According to r2SCAN+rVV10, the palladium chromium telluride PdCrTe4 (#10) (orbitals: Cr Pd Te) has a share of Cr s in the states at a free layer's Fermi level of 0.00 %, a share of Cr d in the states at a free layer's Fermi level of 10 %, a share of Pd s in the states at a free layer's Fermi level of 0.00 %, a share of Pd d in the states at a free layer's Fermi level of 6 %, a share of Te s in the states at a free layer's Fermi level of 2 % and a share of Te p in the states at a free layer's Fermi level of 78 %.

According to r2SCAN+rVV10, CrTe5 (P2/m) (orbitals: Cr Te) has a share of Cr s in the states at a free layer's Fermi level of 0.00 %, a share of Cr d in the states at a free layer's Fermi level of 10 %, a share of Te s in the states at a free layer's Fermi level of 6 % and a share of Te p in the states at a free layer's Fermi level of 82 %.